Computed values

With r2SCAN, we obtain for orthorhombic CsNaTiO3 (space group Cmcm) (at 300 K) a lattice contribution to the thermal conductivity along a within one grain of size 100 nm of 2.9 W m-1 K-1, a phonon thermal conductivity in the b direction inside one 100 nm grain of 1.4 W m-1 K-1 and a phonon thermal conductivity in the c direction inside one 100 nm grain of 6.2 W m-1 K-1.
With r2SCAN+U, we obtain for CrIrF6 (space group R-3) (at 300 K) a median heat-carrier MFP of 50 nm, a median group velocity of heat-carrying phonons of 3.4 km/s and a median τ of heat-carrying phonons of 15 ps.
With HSE06+SOC, we obtain for electrons in the conduction band of orthorhombic Sr2CdAs2 (space group Cmc2_1) a thermoelectric power at 600 K and a carrier density of 1e+18 cm⁻³ of -331 μV K⁻¹, a thermoelectric power at 600 K and a carrier density of 1e+19 cm⁻³ of -153 μV K⁻¹ and a thermoelectric power at 600 K and a carrier density of 1e+20 cm⁻³ of -60 μV K⁻¹.
With HSE06+SOC, we obtain for electrons in the conduction band of hexagonal Zr2NiP2 (space group P6_3/mmc) a thermoelectric power at 600 K and a carrier density of 1e+18 cm⁻³ of -16 μV K⁻¹, a thermoelectric power at 600 K and a carrier density of 1e+19 cm⁻³ of -16 μV K⁻¹, a thermoelectric power at 600 K and a carrier density of 1e+20 cm⁻³ of -18 μV K⁻¹ and a thermoelectric power at 600 K and a carrier density of 1e+21 cm⁻³ of -30 μV K⁻¹.
With r2SCAN+U, we obtain for monoclinic HfV3O9 (space group Cc) (remark: without LO-TO splitting) a highest optical phonon frequency at Γ of 1026 1/cm.
With r2SCAN+rVV10, we obtain for monoclinic Sr2AuP (space group P2_1/m) (at 300 K) a cutoff frequency for 50% of the phonon heat transport of 31 1/cm and a cutoff frequency for 90% of the phonon heat transport of 124 1/cm.
With r2SCAN+rVV10, we obtain for rhombohedral GeSe (space group R-3m) a formation enthalpy of -0.24 eV atom⁻¹. Measurements on GeSe (Pnma) find a formation enthalpy of -50.3 kJ/mol (298.15 K, fluorine combustion calorimetry).
With r2SCAN, we obtain for hexagonal ordered ScSe0.25S0.75 (space group P6_3/mmc) an a-axis resistivity at 300 K of 47 micro-ohm cm and a resistivity parallel to c at 300 K of 100 micro-ohm cm.
Calculations on p-type conduction in orthorhombic GeSeS (space group Pmm2) with r2SCAN+SOC (remark: The undoped crystal's own electrons and holes change the coefficient by 10 μV/K or more up to 10¹⁸ per cm³ at 300 K, up to 10¹⁹ at 600 K and up to 10²⁰ at 900 K, and the second set's often at heavier doping and lower temperature too. Those values, of which some even have their sign reversed, hang on the gap, and on giving electrons and holes the same relaxation time. r2SCAN usually makes a gap too narrow. HSE06 gives these bands a gap of 0.92 eV) yield a maximum S²σ/τ at 300 K of 15 ×10¹⁰ W/(m K² s), a maximum S²σ/τ at 600 K of 30 ×10¹⁰ W/(m K² s) and a maximum S²σ/τ at 900 K of 45 ×10¹⁰ W/(m K² s).
With r2SCAN, we obtain for CaMg2Ga2N4 (space group Cm) (at 300 K) a lattice heat conductivity of 9.9 W m-1 K-1, a k_L (no isotope scattering) of 10 W m-1 K-1, a lattice thermal conductivity at a grain size of 100 nm of 6.4 W m-1 K-1, a phonon thermal diffusivity of 4.0 mm²/s, a constant-volume heat capacity of 2.51 MJ/(m³ K) and a heat-capacity-weighted mean anharmonic linewidth relative to frequency (%) of 1.3.
Calculations on perovskite NaNiF3 with r2SCAN+U and HSE06 yield an ε_∞ of 2.21, an ionic contribution to the dielectric constant of 3.90, an index of refraction (n) of 1.49, a n_max − n_min of 0.003, an electronic zero-frequency reflectivity R(0) of 0.038 and an electronic polarisability of 3.87 Å³ per formula unit. As measured, it has a refractive index of 1.462 (at 589 nm).
Calculations on tetragonal Sr5Ag2O8 (space group I4/mmm) with r2SCAN yield a centroid of the Ag-projected phonon DOS of 198 1/cm, a centroid of the Sr-projected phonon DOS of 137 1/cm and a centroid of the O-projected phonon DOS of 364 1/cm.
Calculations on La3MgAlS7 (space group P63) with r2SCAN yield a strongest infrared line wavenumber of 246 1/cm, an IR intensity of the most intense mode of 1210 km/mol, a total infrared intensity of 6412 km/mol and a highest infrared-active longitudinal optical mode frequency of 492 1/cm.
Calculations on antifluorite K2Te with r2SCAN+rVV10 yield a mean on-site force constant Φ_ii of K of 26 N/m and a mean on-site force constant Φ_ii of Te of 43 N/m.
Calculations on rhombohedral TiSb3S8 (space group R-3m) (at 600 K) with r2SCAN+rVV10 yield a median group velocity v_g of the heat carriers in the direction of maximum thermal conductivity of 2.6 km/s and a κ-weighted median phonon lifetime for transport along the most conductive direction of 10 ps.
With r2SCAN, we obtain for Ho2CuGe4O12 (space group P-1) (at 600 K) a median heat-carrier MFP of 13 nm, a median group velocity of heat-carrying phonons of 2.6 km/s and a median τ of heat-carrying phonons of 4.4 ps.